Formula; Case; Theory; Remark; Result
AlH₂I* on Al-terminated D0₂₃ (tI16) ZrAl₃(110); -; rev-vdW-DF2; -; "shortest bond from adsorbate Al to surface Al 2.64 Å; shortest bond from adsorbate Al to surface Zr 2.82 Å; shortest bond from adsorbate H to surface Al 1.77 Å; Al-H bond length within the adsorbate 1.78 Å; Al-I bond length within the adsorbate 2.56 Å"
Al(N(CH3)2)2(EtCp) adsorbed on Al-terminated Ni2Al3(10-11); -; rev-vdW-DF2; an adsorbate's ring lies on the surface, and has nearly left its metal; "shortest bond from adsorbate Al to surface Al 2.53 Å; shortest bond from adsorbate C to surface Al 2.10 Å; shortest bond from adsorbate N to surface Al 2.07 Å; longest C-C bond length within the adsorbate 1.58 Å; Al-C bond length within the adsorbate 2.04 Å; Al-N bond length within the adsorbate 1.98 Å"
AlH₂ adsorbate on Al/Cu-terminated η2-CuAl(001) slab (axes b < c < a); -; rev-vdW-DF2; -; "shortest bond from adsorbate Al to surface Al 2.57 Å; shortest bond from adsorbate Al to surface Cu 2.70 Å; shortest bond from adsorbate H to surface Al 1.76 Å; longest Al-H bond length within the adsorbate 1.74 Å"
Al(CH₃)₂Cl adsorbate on Al-terminated Al₃Ti(110) bearing 10.0 Cl atoms nm⁻²; 1.4 nm² cell; rev-vdW-DF2; "the surface itself rearranges; the layer rearranges into a lower form than its reference; an adsorbed state may be short-lived; may include a further rebuilding of the surface"; "shortest bond from adsorbate Al to surface Al 2.71 Å; shortest bond from adsorbate Al to surface Ti 2.97 Å; shortest bond from adsorbate C to surface Al 2.18 Å; shortest bond from adsorbate Cl to surface Al 2.43 Å; longest Al-C bond length within the adsorbate 2.27 Å; Al-Cl bond length within the adsorbate 2.41 Å"
AlH(CH3) adsorbed on Al/Sc-terminated Al3Sc(111) precovered with 2.5 Me-amd per nm²; 2.03 nm² cell, Me-amd: N,N'-dimethylacetamidinate; rev-vdW-DF2; -; "shortest bond from adsorbate Al to surface Al 2.67 Å; shortest bond from adsorbate Al to surface Sc 2.70 Å; shortest bond from adsorbate H to surface Sc 2.04 Å; Al-C bond length within the adsorbate 1.98 Å; C-H bond length within the adsorbate 1.10 Å; Al-H bond length within the adsorbate 1.69 Å"